Calculated properties

Formula & Case & Theory & Remark & Result \\
\hline
H-decorated V_N near the interface between Si3N4 and the polar GaN surfaces & depth 6.0 Å in the GaN, N-polar (000-1) face against Si3N4, interface 2 & TASK & one site in one model; one charge is only metastable; the same calculation in HSE06 missed its lab check & transition level above valence band of GaN (0/-1) 3.39 eV \\
N vacancy plus F close to the interface between SiO2 and the (1-100) face of GaN & 0.5 Å deep in GaN, measured from interface 1 & HISS & one site in one model; a metastable level in HSE06; the same calculation in HSE06 missed its lab check & transition level above valence band of GaN (+2/+1) 2.31 eV; transition level above valence band of GaN (+1/0) 1.96 eV \\
Ga vacancy with added 2 H near the interface of Al2O3 on GaN(0001) & depth 0.8 Å in the GaN, Ga-polar (0001) face against Al2O3, interface 1 & HISS & one site in one model; includes a wider rearrangement of the stack; the same calculation in HSE06 missed its lab check & transition level above valence band of GaN (+5/+4) 0.80 eV; transition level above valence band of GaN (+4/+3) 0.95 eV; transition level above valence band of GaN (+3/0) 1.34 eV; transition level above valence band of GaN (+3/-1) 1.38 eV \\
interstitial H near the interface of HfO2 on GaN(0001) & 0.1 Å into the GaN from interface 2, the N face, (000-1), of GaN against HfO2, bonded to 1 N at charge +1, bonded to 2 Hf at charge -1 & HISS & one site in one model; one charge is only metastable; the H stays a proton, with its electrons on the stack's own atoms; the same calculation in HSE06 missed its lab check & transition level above valence band of GaN (+1/0) 4.34 eV \\
near-interface V_Ga, fully strained (pseudomorphic) Al0.25Ga0.75N on GaN(0001) & 6.2 Å into GaN from interface 1, Ga-polarity (0001) face of GaN touching Al0.25Ga0.75N, 4 bonds to N & DFT (r2SCAN) & one site in one model; a metastable level in HSE06; the defect moves or rebonds away from this site; the same calculation in HSE06 missed its lab check & transition level above valence band of GaN (+3/+2) 0.33 eV \\